DFT results

| crystal | symmetry | case | functional | remark | result | measured |
|---|---|---|---|---|---|---|
| cubic LiPt₃ | Pm-3m, cubic | - | GGA-PBEsol | doubtful | mean carrier speed at the Fermi energy 5.128 10⁵ m/s | - |
| tetragonal WCo₂Ni | P4/mmm, tetragonal | - | GGA-PBEsol | - | mean carrier speed at the Fermi energy 2.391 10⁵ m/s; Hill shear modulus 148.4 GPa; E_Hill 381.7 GPa; C11 443.1 GPa; C12 208.4 GPa; C13 233.6 GPa | - |
| cubic YAu₂Al | Fm-3m, cubic | - | TM | doubtful | mean carrier speed at the Fermi energy 7.887 10⁵ m/s | - |
| monoclinic MgAl | C2/m, monoclinic | - | vdW-DF-cx | doubtful | mean carrier speed at the Fermi energy 10.38 10⁵ m/s | - |
| tetragonal Au₂InSn | P4/mmm, tetragonal | in the Au₂AgSn lattice | vdW-DF-cx | doubtful | mean carrier speed at the Fermi energy 9.874 10⁵ m/s | - |
| orthorhombic PbSiC₂ | Pmm2, orthorhombic | pressurized to 1.5 GPa | DFT-LDA | doubtful | mean carrier speed at the Fermi energy 6.881 10⁵ m/s | - |
| tetragonal MnPd | P4/mmm, tetragonal | pressurized to 12 GPa | rVV10 | not the ground state | mean carrier speed at the Fermi energy 4.911 10⁵ m/s; spin polarisation near the Fermi level -49.76 %; maximum spin magnetic moment on a single atom 3.829 μB | MnPd (CuAuI type, P4/mmm) at ambient pressure: ordered moment 4.4 μB (for Mn, 298 K, neutron diffraction) |
| tetragonal MgSc₂Fe | P4/mmm, tetragonal | +2% (001) biaxial strain, out-of-plane dimension fixed | AM05 | doubtful | mean carrier speed at the Fermi energy 3.120 10⁵ m/s | - |
| L12 Pt₃Ag | - | - | DFT-LDA | - | mean carrier speed at the Fermi energy 4.191 10⁵ m/s | - |
| tetragonal TiMoRu₂ | P4/mmm, tetragonal | +1.6% isotropic strain within the (100) plane | GGA-PBEsol | - | mean carrier speed at the Fermi energy 4.312 10⁵ m/s; strain energy 10.03 meV per atom; average in-plane stress (tensile positive) 7.258 GPa | - |
| hexagonal LiBi | P6₃/mmc, hexagonal | - | TPSS | - | mean carrier speed at the Fermi energy 6.335 10⁵ m/s; relative total energy (P4/mmm phase taken as zero) 186.3 meV per atom | - |
| Cu3Au-type Ni₃Sn | - | -1% isotropic strain within the (001) plane | optB88-vdW | - | mean carrier speed at the Fermi energy 1.434 10⁵ m/s | - |
| tetragonal MgInSnAs | P4mm, tetragonal | - | TM | doubtful | mean carrier speed at the Fermi energy 7.460 10⁵ m/s | - |
| tetragonal Si | I4/mmm, tetragonal | - | GGA-PBEsol | doubtful | mean carrier speed at the Fermi energy 17.36 10⁵ m/s | - |
| monoclinic AuPTe | Cm, monoclinic | ε_[010] = +2.4%, uniaxial | HSE | doubtful | mean carrier speed at the Fermi energy 7.535 10⁵ m/s | - |
| monoclinic Si₂CGe | C2/m, monoclinic | - | MS1 | - | mean carrier speed at the Fermi energy 7.289 10⁵ m/s | - |